First-principles data

Crystal	Space group	Case	Method	Result
K2PbHfSe4	P2/m, monoclinic	-	PET-OMat-S (machine-learned potential)	heat of formation -1.1 eV atom⁻¹
LiNbO3-type ZnGeO3	R3c	at 1.5 GPa	HSE06+BSE	BSE refractive index at 589 nm 2.043
Y2C electride	-	+1.12% shear strain between [11-20] and [0001]	mBEEF	density of states N(E) averaged over approximately E_F ± 0.2 eV 0.697 states/eV per atom; ⟨v_F⟩ 2.129 10⁵ m/s
In2B2PAs3	Cm, monoclinic	-	PET-OMAD-S (machine-learned potential)	frequency of the lowest Γ-point optical mode (negative values denote imaginary frequencies) 37.76 1/cm
ZrPt4Au4	I4/mmm, tetragonal	-	WC	density of states N(E) averaged over approximately E_F ± 0.2 eV 0.280 states/eV per atom
Mg2Pb3S3Se2	Imm2, orthorhombic	+2% biaxial strain in the (001) plane, other dimensions held	r2SCAN	reciprocal of the direction-averaged inverse hole effective mass 0.285 m0; strain energy per atom 7.651 meV/atom; average in-plane stress (tensile positive) 2.459 GPa
Pt5PbGe	P4/mmm	-	PBEsol	density of states N(E) averaged over approximately E_F ± 0.2 eV 0.145 states/eV per atom; Voigt–Reuss–Hill shear modulus 64.23 GPa; Hill-averaged Young's modulus 174.4 GPa; C11 275.8 GPa; C12 191.0 GPa; C13 157.7 GPa
Sc2GeO4	Fd-3m, cubic	at 16 GPa	PET-OMat-S (machine-learned potential)	cell volume per atom 12 Å³/atom